compound  space group  case  observed  functional  remark  result
Hf4C3N  Pm-3m, no. 221  -  -  r2SCAN  -  volume 12 Å3/atom
CuAu-I ordered GaInAs2  P-4m2, no. 115  -0.5% biaxial strain in the (001) plane  -  LDA  -  volume 25 Å3/atom
hexagonal BN  -  +2.25% shear strain between [11-20] and [1-100]  -  optB88-vdW  -  strain energy 4.874 meV per atom; shear stress component 7.674 GPa
GdGa2AlO6  Cm, no. 8  -  -  PBEsol  doubtful  hole conductivity effective mass (directional harmonic mean) 1.681 mₑ
VN  P63/mmc, no. 194  -  VN (phase not stated): density 6.13 g/cm³ (cubic)  PBEsol  -  D_calc 6.396 g/cm^3; mean nearest-neighbour distance 2.049 Å; lattice parameter a 2.720 Å; lattice constant c 5.261 Å; average distance from the V site to its 6 nearest neighbors 2.049 Å
LaAlGa2S6  P4/mmm, no. 123  -  -  SevenNet-l3i5 (machine-learned potential)  -  minimum optical phonon frequency ω_min at the Γ point (imaginary modes negative) -163.0 cm^-1
Ca4PBiO  I4mm, no. 107  +1% biaxial strain in the (100) plane  -  SCAN  -  calculated direct band gap 1.408 eV
TaNbO4  Cmmm, no. 65  at 8 GPa  -  LDA  -  volume 11 Å3/atom
SnTaTe4  P-6m2  -  -  optB88-vdW  without LO-TO splitting  highest optical phonon frequency at Γ 192 cm^-1
ZnO  -  -  hole mass 0.59 m_e (wurtzite)  PBE  -  hole conductivity effective mass (directional harmonic mean) 0.447 mₑ
Ga2B3P5  Imm2, no. 44  +2.4% uniaxial strain along [001], other dimensions held  -  r2SCAN  -  hole conductivity effective mass (directional harmonic mean) 0.305 mₑ
GeSi3C3Sn  Pmm2  -  -  PET-MAD-S 1.6 (machine-learned potential)  -  volume 14 Å3/atom